{"compound": "rhombohedral Ba₄SrTe₅", "space_group": "R3̄m, no. 166", "method": "r2SCAN+rVV10", "maximum phonon frequency [cm^-1]": 151, "highest zone-centre LO frequency [cm^-1]": 151, "first moment of the normalized phonon density of states [cm^-1]": 85, "θD (from mean phonon frequency) [K]": 163, "largest phonon band gap [cm^-1]": 0, "ZPE [meV/atom]": 15.8}
{"compound": "monoclinic Na₂ZnSiO₄", "space_group": "Pc, no. 7", "system": "temperature: 300 K", "method": "r²SCAN", "lattice component of thermal conductivity (κl) [W/(m·K)]": 5.3, "isotopically pure lattice thermal conductivity [W/(m·K)]": 5.3, "lattice thermal conductivity at a grain size of 100 nm [W/(m·K)]": 3.3, "lattice thermal diffusivity (D_lat) [mm²/s]": 2.1, "isochoric heat capacity Cv [MJ/(m³ K)]": 2.47, "anharmonic phonon line width in % of frequency (heat-capacity-weighted average)": 2.6}
{"compound": "ScPS4", "space_group": "P-1", "system": "at 300 K", "method": "r2SCAN+rVV10", "50% thermal conductivity accumulation frequency [cm^-1]": 43, "90% thermal conductivity accumulation frequency [cm^-1]": 124}
{"compound": "monoclinic TeS₂O₈", "space_group": "C2/m, no. 12", "system": "electrons in the conduction band", "method": "r2SCAN + spin-orbit coupling", "(PF/τ)_max (300 K) [×10¹⁰ W/(m K² s)]": 5.0, "(PF/τ)_max (600 K) [×10¹⁰ W/(m K² s)]": 14, "(PF/τ)_max (900 K) [×10¹⁰ W/(m K² s)]": 24}